When a ruthenium-on-iridium substitution (site 2 of 4) in monoclinic La3Ir8In (Cm, monoclinic) (1 in 24) is calculated with DFT-PBEsol, the ΔE_sub is 0.86 eV.

When N substituting for O in BaAuO2 (P63/mmc) (1 in 16) is calculated with r2SCAN+D3(BJ), the ΔE_sub is 3.83 eV.